r²SCAN+rVV10 run on polar o-phase (Pca21) Hf0.5Zr0.5O2 (111) layer between two grounded Pt (111) contacts, 6 cation planes thick, ordered alloy, fcc Pt strained to fit the film, abrupt single-domain model, polarization counted from cubic fluorite, with Si in place of all the outermost cations at its top interface, polarized away from the top interface, planes counted from the interface that the polarization points away from (remark: not checked against measurements; an electrode reconstructed; the film became distorted at an interface) finished: DOS(EF) of cation plane 1 = 0.0052 per eV per cation, DOS(EF) of cation plane 2 = 0.00050 per eV per cation, DOS(EF) of cation plane 3 = 3.5e-05 per eV per cation, DOS(EF) of cation plane 4 = 0.00010 per eV per cation, DOS(EF) of cation plane 5 = 0.0023 per eV per cation, DOS(EF) of cation plane 6 = 0.035 per eV per cation
r²SCAN+rVV10 run on a shorted capacitor of polar (Pca21) Hf0.5Zr0.5O2 (001) between Ti-ended TiN(111) electrodes, 8 cation planes thick, ordered alloy, rock-salt TiN strained to fit the film, abrupt single-domain model, polarization counted from cubic fluorite, with Ta in place of all the outermost cations and 1/2 O added for each outermost cation at its top interface, polarized toward the top interface, planes counted from the interface that the polarization points away from (remark: not checked against measurements) finished: DOS(EF) of cation plane 1 = 0.22 per eV per cation, DOS(EF) of cation plane 2 = 0.010 per eV per cation, DOS(EF) of cation plane 3 = 0.0012 per eV per cation, DOS(EF) of cation plane 4 = 0.00011 per eV per cation, DOS(EF) of cation plane 5 = 0.00012 per eV per cation, DOS(EF) of cation plane 6 = 0.0010 per eV per cation
r²SCAN+rVV10 run on a shorted capacitor of wurtzite Al0.75Sc0.25N (0001) between V(110) electrodes, 8 cation planes thick, ordered alloy with zigzag chains of the rarer cation, bcc V strained to fit the film, single domain, planes counted from the interface that the polarization points away from (remark: not checked against measurements; the electrode is strained by up to 5.3%; an interface reacted) finished: DOS(EF) of cation plane 1 = 0.053 per eV per cation, DOS(EF) of cation plane 2 = 0.0041 per eV per cation, DOS(EF) of cation plane 3 = 0.00056 per eV per cation, DOS(EF) of cation plane 4 = 9.7e-05 per eV per cation, DOS(EF) of cation plane 5 = 0.00026 per eV per cation, DOS(EF) of cation plane 6 = 0.0027 per eV per cation
r²SCAN+rVV10 run on a shorted capacitor of polar (Pca21) ZrO2 (001) between Mo(110) electrodes, 8 cation planes thick, bcc Mo strained to fit the film, abrupt single-domain model, polarization counted from cubic fluorite, with 1/2 O added and 1/2 H added for each outermost cation at its top interface, polarized away from the top interface, planes counted from the interface that the polarization points away from (remark: not checked against measurements) finished: DOS(EF) of cation plane 1 = 0.031 per eV per cation, DOS(EF) of cation plane 2 = 0.0022 per eV per cation, DOS(EF) of cation plane 3 = 0.00015 per eV per cation, DOS(EF) of cation plane 4 = 1.5e-05 per eV per cation, DOS(EF) of cation plane 5 = 4.8e-05 per eV per cation, DOS(EF) of cation plane 6 = 0.00063 per eV per cation